{"formula": "TMGa on the bare MgO(100) surface", "case": "coverage 0.71 per nm², intact", "xc": "r2SCAN+rVV10", "net Bader charge of the adsorbate [e]": -0.19, "adsorption-induced vacuum level shift [eV]": 0.36}